First-principles data

Calculations on a surface C atom (bonded to 3 H, and to C of the adsorbate; 1.1 Å below the adsorbate-free surface's top heavy atom) beside reacted acetylacetone (enol) (turned into C6H11O2 (with CH3 from the slab, on Si)) on α-cristobalite SiO2(101) with 2.4 OSiMe3 and 2.4 OH per nm² (coverage 0.61 per nm²) with r²SCAN on r²SCAN+rVV10 geometries (remark: one of several forms of this termination; other products may be lower) yield a Bader charge on C in the ground state of -0.04 e and a final-state Bader charge of C, including the core-hole charge of -1.09 e.

With r²SCAN on r²SCAN+rVV10 geometries, we obtain for a C atom (bonded to 3 H and Hf; one of 2 alike) of intact adsorbed HfCp2Me2 on uncovered (0001) face of ruthenium (adsorbed at a surface density of 0.99 × 10¹⁴ per cm²) (remark: at best metastable, as a reacted form is lower) a Bader charge on C in the ground state of -0.46 e.